Calculated properties

According to DFT-PBEsol, Cl substituting for O (next to 3 Nb) in Nb2O5 (space group Pmmn) (5% Cl) has a lattice constant a of 3.912 Å, a b of 12.96 Å, a c of 3.905 Å, a doped-site bond distance d_avg, averaged over the 3 nearest neighbours of 2.458 Å and a change in average atomic volume of 1.683 %.

At the DFT-PBE level, Si6C5Ge (space group Cm) shows a lattice constant a of 10.85 Å, a b of 3.196 Å and a c of 9.531 Å.

According to DFT-r2SCAN, the point defect Bi(Ti) in a sheet of Ti3SnS8 (substituted fraction x = 1/9) has a lattice constant a of 7.103 Å, a vertical height h between the lowest and highest atoms of 3.018 Å, a doped-site bond distance d_avg, averaged over the 6 nearest neighbours of 2.726 Å and a per-atom area change ΔA/A0 of 2.070 %.

Experiment gives Hf0.5Ti0.5O2 (Pbcn) a density of 7.21 g/cm³. At the DFT (LDA) level, ordered Hf0.5Ti0.5O2 (space group I-4m2) shows a lattice constant a of 3.854 Å, a c of 9.965 Å, a ρ_calc of 6.515 g/cc, a mean distance to the closest neighbouring atom of 1.963 Å and a shortest interatomic distance d_min of 1.952 Å.